compound, space group, system, functional, remark, result
addition channel of the gas-phase MoO₂F₂ + SiH₄ reaction leading to Mo(SiH₃O)(OH)F₂, -, -, r2SCAN-D4//ωB97X-D3(BJ), not checked against measurements, reaction enthalpy at 298 K 12.0 kJ/mol
AlSb, F4̄3m, "perfect screw dislocation, Burgers vector 1/2⟨110⟩, line along ⟨110⟩, core structure: shuffle set, in the middle of a six-membered ring, dipole array with cores 21 Å apart", HSE06 on r2SCAN geometries, not checked against measurements, line energy (core and elastic parts) 0.690 eV/Å
CuAl2, I4/mcm, Zr on Al's site, PBEsol on r2SCAN geometries, not checked against measurements, solution energy (against bulk Zr and bulk Al) -0.54 eV
monoclinic HfO₂, P2₁/c, "Te at the O position, O site with Hf coordination number 3 and average bond distance 2.08 Å, supercell moment 1 μB for charge +3, 0 μB for charge +2, metastable atomic arrangement for charge +3", r²SCAN, it has rearranged away from the named sites; one charge is never the lowest (negative U); such values missed their lab check, "relaxation energy (charge +3, from the geometry of charge +2) 0.87 eV; Huang Rhys factor (charge +3, from the geometry of charge +2) 22; effective phonon energy (charge +3, along the +3/+2 configuration coordinate) 31 meV; relaxation energy (charge +2, from the geometry of charge +3) 0.93 eV; Huang Rhys factor (charge +2, from the geometry of charge +3) 24; effective phonon energy (charge +2, along the +3/+2 configuration coordinate) 31 meV"
4H-SiC, P63mc, "Ni on Si's site, 4H polytype, charge +1, spin 1/2, on the hexagonal site of Si, about Cs symmetry, nucleus: C with 4 Si at 1.88 to 1.89 Å, 4.75 Å from the atom with the most spin", PBEsol on HSE06 geometries, -, isotropic ¹³C hyperfine coupling a 7.55 MHz; axial ¹³C hyperfine coupling b (A∥ = a + 2b) 2.41 MHz; net spin on the atom (in its Voronoi cell) 0.022 electrons
"free-standing ZrO₂ slab (parent phase: polar orthorhombic Pca21, orientation: (011), cation layers: 8)", -, "P ∥ c, 1 NH₃(ads) per face, 38 Å² cell", LDA on r2SCAN+rVV10 geometries, not checked against measurements, energy of the crystal that it was cut from relative to the bulk monoclinic (P21/c) phase 40.1 meV per cation
antiparallel bilayer of WS2 in AbA AcA stacking, -, "stacking listed bottom to top, anions in uppercase", rev-vdW-DF2, not checked against measurements; sensitive to the choice of valence shells, energy relative to AbA BaB stacking 67.94 meV per unit cell; interlayer spacing between the facing atomic planes 3.612 Å
α-quartz SiO₂, P3₂21, "Ir in an interstitial position, charge state +1, total spin 1, approximate point group C2", DD-PBE0 on HSE06 geometries, -, net spin on all the Ir atoms 1.73 electrons; net spin on all the O atoms 0.27 electrons; net spin on all the Si atoms 0.00 electrons
gas-phase dissociative electron attachment e⁻ + GeCl3(OtBu) → GeCl2(OtBu)⁻ + Cl, -, -, PBE0-D3(BJ)//ωB97X-D3(BJ), not checked against measurements, thermochemical threshold energy at 0 K 0.48 eV
orthorhombic Hf₀.₅Zr₀.₅O₂ MIM capacitor with (001)-oriented W electrodes and one O replaced by N, -, "sheet concentration of 7.5×10¹³ cm⁻² in orthorhombic-phase Hf₀.₅Zr₀.₅O₂, 9.0 Å from the electrode's outer atomic plane at interface 2, site with bonds to 1 Hf and 2 Zr", HSE, one site in one model, "charge state at the electrode's Fermi level -1 e; number of Bader electrons that the electrode gains from the defect -0.21; length of the N atom's shortest bond, to Zr 2.01 Å; Bader charge of the N atom -1.70 e"
clean Cu(111) surface, -, "1,2,4-triazole adsorbed, 0.88 nm² surface unit cell, gas-phase pressure of 10 Pa", transition-state theory on optB88-vdW//r2SCAN+rVV10, not checked against measurements, "log10 of the equilibrium fractional coverage by the intact molecule, ignoring reactions (250 °C) -5.3"
N diffusion in bulk Rh, -, -, RPBE, the same calculation in r2SCAN missed its lab check, energy of the substitutional N above the most stable state of N there 1.31 eV; energy of the interstitial N above the most stable state of N there 0.00 eV
the gas-phase reaction Mo(NtBu)2F2 → Mo(NtBu)2F + F, -, -, r2SCAN-D4//PBE0-D3(BJ), -, bond dissociation enthalpy at 298 K 543.5 kJ/mol
amorphous In-Ga-Zn-O (In:Ga:Zn = 3:1:1), -, "O atom (bonded to 3 In and 1 Ga; 3.30 Å from the defect) at an O vacancy (charge 0; the missing O was bonded to 2 In and 1 Ga; nearest metals Ga at 1.6 Å, In at 1.9 Å, In at 2.6 Å, In at 3.5 Å and In at 3.7 Å)", HSE06 on r2SCAN geometries, "such values missed their lab check; a learned potential made the glass; it may ionize in a larger cell; the sign means little, as η is near 1", quadrupole coupling C_Q of ¹⁷O 2.50 MHz
the reaction Si(CH3)2(OC(CF3)(CHC(CF3)(O)))* → Si(CH3)(OC(CF3)(CHC(CF3)(O)))* + CH3* on Ru(0001), -, -, optB88-vdW//rev-vdW-DF2, the same calculation in rev-vdW-DF2 missed its lab check, activation barrier from the adsorbed reactant 0.35 eV
gaseous AlMe(NH2)2, -, name: diamido(methyl)aluminium, PBE0-D3(BJ)//ωB97X-D3(BJ), not checked against measurements, adiabatic ionization energy 8.72 eV